1. Ni7Ti5 in P-3m1: DFT-r2SCAN cell volume per atom 12.8 Å3/atom
2. BiBr4I in C2/c: r²SCAN+rVV10 cell volume per atom 38.9 Å3/atom
3. O6SnSrW in P-31c: DFT-r2SCAN cell volume per atom 14.5 Å3/atom
4. BeO4PRb in Pna2_1: DFT-r2SCAN cell volume per atom 13.3 Å3/atom